First-principles data

* ZrIrAs (P-43m, cubic): r²SCAN+SOC formation energy -0.63 eV per atom
* YIrP (P-6m2, hexagonal): vdW-DF3-opt1 formation energy -1.19 eV per atom
* La₄Ag₂PbGa (R-3m, rhombohedral): hybrid DFT (HSE06) (remark: doubtful: it includes the strain energy of another functional's geometry) formation energy -0.52 eV per atom
* Ru₂CoNiAl₄ (P4mm, tetragonal): r²SCAN+rVV10 formation energy -0.65 eV per atom
* Au₂AgCu₂Zn₂ (C2/m, monoclinic): DFT-PBEsol formation energy -0.10 eV per atom
* SnPbTi₂O₆ (Amm2, orthorhombic): MACE-MPA-0 (machine-learned potential) formation energy -2.44 eV per atom
* Pb₂Pt₂SSe₃ (P4mm, tetragonal): DFT (LDA) formation energy -0.31 eV per atom
* NiAgCu₆ (P2/m, monoclinic): r²SCAN+rVV10 formation energy 0.08 eV per atom
* Sn₃Ge₂SiN₈ (R3m, rhombohedral): WC (remark: doubtful: it includes the strain energy of another functional's geometry) formation energy -0.12 eV per atom
* Cu₆Fe₂GeS₈ (P-4m2, tetragonal): DFT-PBEsol (remark: not the ground state) formation energy -0.35 eV per atom
* ilmenite-type CuVO₃ (R-3, rhombohedral): DFT-PBEsol formation energy -1.81 eV per atom
* Y₂H₂BrI₃ (P-6m2, hexagonal), P3m1 configuration, 15% heteroatomic pairs: r²SCAN+D3(BJ) formation energy -1.67 eV per atom
* Al₂B₂P₃Sb (R3m, rhombohedral): hybrid DFT (HSE06) (remark: doubtful: it includes the strain energy of another functional's geometry) formation energy -0.23 eV per atom
* TiCrP₈ (C2, monoclinic): DFT-PBEsol formation energy -0.42 eV per atom
* CaTiH₆ (R-3m, rhombohedral): DFT-PBEsol (remark: doubtful: it relaxed to a cell whose proportions differ from the given one's by over 8%) formation energy -0.07 eV per atom
* Ni₂P (P4₂/mnm, tetragonal): RPA@r²SCAN formation energy -0.01 eV per atom [lab value: Ni2P (P-62m): formation enthalpy = -44 kcal/mol (298 K)]